First-principles data

We ran a collision-limit estimate on r²SCAN-D4//PBE0-D3(BJ) on the gas-phase reaction W(CF3)F5 → WF5 + CF3 (remark: not checked against measurements) and found that its log10 of an upper bound on the high-pressure rate constant in s⁻¹ at 200 °C is -0.6, its log10 of an upper bound on the high-pressure rate constant in s⁻¹ at 300 °C is 2.9 and its log10 of an upper bound on the high-pressure rate constant in s⁻¹ at 400 °C is 5.4.

When a free-standing (110) slab of monoclinic (P21/c) HfO2 with 3 cation layers (bare surfaces) is calculated with r²SCAN+rVV10 (remark: not checked against measurements; it may have no barrier to the lower form; only metastable), the average metal–oxygen bond distance for O bonded to 2 cations on the side with the lower vacuum level is 2.02 angstrom, the average Bader charge of O bonded to 2 cations at the surface with the lower vacuum level is -1.26 e, the average metal–oxygen bond distance for O bonded to 3 cations on the side with the lower vacuum level is 2.18 angstrom and the average Bader charge of O bonded to 3 cations at the surface with the lower vacuum level is -1.34 e.